DFT results

At the r²SCAN+rVV10 level, a free-standing (-101) film of 8 cation layers cut from monoclinic (P21/c) ZrO2 (with 4 H2O taken up on each face per 35 Å² cell) (remark: the same calculation in HSE06 missed its lab check; some molecules are loosely bound and turn easily; sensitive to the arrangement of H; the k-mesh can miss a band edge) shows an IP (bulk VBM, average of both sides) of 6.25 eV. At the one-shot HSE06 on r²SCAN+rVV10 orbitals and geometries level, a free-standing (001) film of 8 cation layers cut from polar orthorhombic (Pca21) Hf0.5Zr0.5O2 (polar axis c, Hf and Zr in alternate planes, with 1 × (F⁻ added on the positive face and O replaced by F on the negative face) per 26 Å² cell) (remark: this method missed its lab check; the k-mesh can miss a band edge) shows an IP (bulk VBM, P⁺ surface) of 7.55 eV and an ionisation potential from the bulk valence band maximum at the negatively polarised face of 8.32 eV. According to one-shot HSE06 on r²SCAN+rVV10 orbitals and geometries, a free-standing (-111) film of 5 cation layers cut from monoclinic (P21/c) HfO2 (with 4 H2O taken up on each face per 44 Å² cell) (remark: not checked against measurements; some molecules are loosely bound and turn easily; sensitive to the arrangement of H; the k-mesh can miss a band edge) has a depth of the valence band maximum below the higher of the two surface vacuum levels of 6.24 eV, an ionization energy of the surface with the lower vacuum level of 6.17 eV, an EA (higher-vacuum-level surface) of 0.67 eV, an electron affinity χ at the face with the lower vacuum level of 0.60 eV and a calculated energy gap (counting any surface states) of 5.6 eV.